Q: What does r2SCAN give for LiBa$_2$Rh (R3m)?
A: The 300 K resistivity of 8-nm-wide square nanowires from r2SCAN, corrected for spin-orbit interaction where applicable is 57.9 micro-ohm cm, the Drude relaxation time at 300 K is 20.8 fs, the phonon contribution to the resistivity at 77 K from Ziman's formula with the r2SCAN functional and any spin-orbit coupling (SOC) correction is 12.02 micro-ohm cm, the plasma energy ħω_p (r2SCAN) is 2.14 eV, the relative increase in electron-phonon resistivity with temperature at 300 K in r²SCAN (spin-orbit correction included, if any) is 0.341 % per K and the maximum-to-minimum directional resistivity ratio from r2SCAN with any spin-orbit coupling correction is 1.46.

Q: What does Boltzmann equation in r2SCAN give for Ca$_4$PdO$_6$ (R$\bar{3}$c)?
A: The off-diagonal share of the lattice thermal conductivity at 300 K from r2SCAN Boltzmann transport is 13.84 %, the ratio of largest to smallest principal lattice thermal conductivity at 300 K from the phonon Boltzmann equation at the r²SCAN level is 1.57, the lowest principal lattice thermal conductivity at 300 K from the phonon Boltzmann equation with r2SCAN force constants is 3.46 W m⁻¹ K⁻¹, the ⟨Γ/ω⟩ (phonon BTE, r2SCAN, 300 K) is 2.05 % and the average lattice thermal conductivity at 300 K (r2SCAN) is 4.13 W m⁻¹ K⁻¹.

Task: estimate the r2SCAN result for Sc$_3$Zr$_2$N$_4$ (C2/m) (spin-orbit: if heavy).
Answer: minimum over directions of the phonon-limited resistivity ρ at 300 K (r2SCAN, with SOC correction if any) 19.31 micro-ohm cm, maximum-to-minimum directional resistivity ratio from r2SCAN with any spin-orbit coupling correction 1.40, phonon contribution to the resistivity at 77 K from Ziman's formula with the r2SCAN functional and any spin-orbit coupling (SOC) correction 1.27 micro-ohm cm, relative increase in electron-phonon resistivity with temperature at 300 K in r²SCAN (spin-orbit correction included, if any) 0.473 % per K, Drude momentum relaxation time of electrons at 300 K in r2SCAN, with any spin-orbit coupling correction included 12.8 fs and plasma energy ħω_p (r2SCAN) 4.05 eV

Task: estimate the Boltzmann equation in r2SCAN, with S's mass set to 79 result for ordered AgIn$_{0.5}$Ga$_{0.5}$S$_2$ (I$\bar{4}$2m) (temperature: 300, mass of: S, mass: 79.0).
Answer: average lattice thermal conductivity at 300 K (BTE, r2SCAN) with the atomic mass of one element changed 1.06 W m⁻¹ K⁻¹, r2SCAN Boltzmann-transport lattice thermal conductivity κ$_l$ along the best-conducting direction at 300 K after mass substitution on one element 1.20 W m⁻¹ K⁻¹, lowest directional κ$_L$ at 300 K (r2SCAN, phonon BTE, mass of one element altered) 0.77 W m⁻¹ K⁻¹, ratio of κ$_{ph}$ along the most conductive direction to that along the least conductive at 300 K with one element assigned a different mass (Boltzmann transport, r²SCAN meta-GGA) 1.56, direction-averaged κ$_L$ at 300 K without isotope scattering (r2SCAN phonon BTE, modified atomic mass for one element) 1.06 W m⁻¹ K⁻¹ and mean fractional linewidth ⟨Γ/ω⟩ at T = 300 K from the phonon BTE (r2SCAN, one element assigned a different mass) 6.15 %

Q: What does r2SCAN+rVV10 give for ZnIn$_2$SnP$_4$ (I$\bar{4}$)?
A: The V/N is 23.9 A^3/atom.

Task: estimate the r2SCAN0 result for Sr$_2$Al$_6$O$_{11}$ (Pnnm).
Answer: calculated electronic band gap 7.18 eV

Q: What does evGW0 from r2SCAN give for perovskite yttrium scandate?
A: The smallest direct gap from eigenvalue self-consistent GW0 is 7.56 eV.

Q: What does Boltzmann equation in r2SCAN+U give for V$_4$O$_5$(PO$_4$)$_2$ (P1)?
A: The κ$_C$/(κ$_P$ + κ$_C$) at T = 300 K (r2SCAN+U phonon BTE) is 4.81 % and the mean fractional linewidth ⟨Γ/ω⟩ at T = 300 K from the r2SCAN+U phonon Boltzmann equation is 1.13 %.

Task: estimate the r2SCAN result for IrO6Sr2Zn (I4/m, tetragonal).
Answer: compression modulus 150 GPa

Q: What does Boltzmann equation in r2SCAN give for Mg$_2$VN$_3$ (Cmc2$_1$)?
A: The off-diagonal share of the lattice thermal conductivity at 300 K from r2SCAN Boltzmann transport is 0.99 %, the ratio of largest to smallest principal lattice thermal conductivity at 300 K from the phonon Boltzmann equation at the r²SCAN level is 1.24, the lowest principal lattice thermal conductivity at 300 K from the phonon Boltzmann equation with r2SCAN force constants is 30.34 W m⁻¹ K⁻¹, the ⟨Γ/ω⟩ (phonon BTE, r2SCAN, 300 K) is 0.78 % and the average lattice thermal conductivity at 300 K (r2SCAN) is 34.8 W m⁻¹ K⁻¹.

Q: What does r2SCAN give for the (001) surface of Mg2WO5 (Cmcm)?
A: The γ$_{surf}$ is 0.74 J m-2.

Q: What does harmonic phonons in HSE06 (as a correction to r2SCAN's) give for willemite (zinc silicate)?
A: The 1D u$_{rms}$ (O, 298 K, HSE06) is 0.092 angstrom and the O-projected mean phonon frequency ⟨ω⟩ from HSE06 is 504 cm-1.

Task: estimate the HSE06 result for Cs$_2$Mg$_3$SnP$_4$ (Cm).
Answer: calculated electronic band gap 0.78 eV

Task: estimate the r2SCAN result for LiMgPtGe (F-43m).
Answer: lowest principal plasma energy 6.45 eV, second-largest principal plasma energy ħω_p as a fraction of the largest 1, total solar absorptance of a smooth, flat surface 38 %, visible light transmission (VLT) at 10 nm film thickness 75 %, −Re(ε)/Im(ε) at a wavelength of 633 nm 0.99 and reflectivity at 633 nm 52 %

Q: What does r2SCAN give for LaFe2P2 (I4/mmm)?
A: The V/N is 16.9 A^3/atom.

Q: What does r2SCAN+rVV10 give for AgMgGaSe$_3$ (I$\bar{4}$2d)?
A: The ΔE$_f$ is -0.82 eV per atom.

Task: estimate the Boltzmann equation in r2SCAN+U, with Cd's mass set to 63.5 result for Rb$_2$Cu$_9$CdV$_6$O$_{26}$ (Pm) (temperature: 300, mass of: Cd, mass: 63.5).
Answer: mean relative phonon linewidth at 300 K (BTE, r2SCAN+U, one element's mass changed) 7.83 %, κ$_C$/(κ$_P$ + κ$_C$) at T = 300 K (phonon BTE, r2SCAN+U, mass substitution on one element) 60.86 %, four-phonon scattering fraction for heat-carrying phonons at 300 K (BTE, r2SCAN+U, one element's mass changed) 26.9 % and phonon mean free path at 50% cumulative lattice thermal conductivity at 300 K (BTE, r2SCAN+U, one element's mass changed) 4.0 nm

Q: What does r2SCAN give for wurtz-kesterite Li$_2$ZnSnS$_4$?
A: The V/N is 21.4 A^3/atom.

Q: What does r2SCAN give for Mg$_2$Pd$_7$Hg$_3$ (I4/mmm)?
A: The magnetic moment per atom is 0.00 μ_B/atom.

Q: What does r2SCAN+rVV10 give for the (110) surface of CuHg2AlTe4 (I-4)?
A: The γ$_{surf}$ is 0.53 J m-2.

Q: What does r2SCAN+rVV10 give for Tl$_2$DyCl$_5$ (Pnma) (window: 120 400) (remark: with a line 79% as strong at 130 cm⁻¹)?
A: The wavenumber of the most intense Raman band in the 120–400 cm⁻¹ region is 243 cm-1.

Task: estimate the r2SCAN result for BaAu$_4$Ga$_4$ (P4$_2$/nmc).
Answer: shear modulus μ 14 GPa and E 40 GPa

Task: estimate the ensemble Monte Carlo (on r2SCAN's valleys corrected by HSE06) result for Ag$_2$GeSeS$_2$ (Cmc2$_1$).
Answer: drop in electron drift velocity from its peak to its value at twice the peak field 28 %, maximum of the electron velocity–field curve 1.535 10⁷ cm/s, electric field to reach 90% of the maximum electron drift velocity 19 kV/cm, electron mobility parallel to the electric field (Monte Carlo) 1000 cm² V⁻¹ s⁻¹, electric field at peak electron drift velocity 28 kV/cm and average energy per electron in an electric field of 100 kV/cm 0.562 eV

Q: What does r2SCAN give for ordered Ga$_{0.75}$Al$_{0.25}$N (Cm)?
A: The magnetic moment per atom is 0.00 μ_B/atom.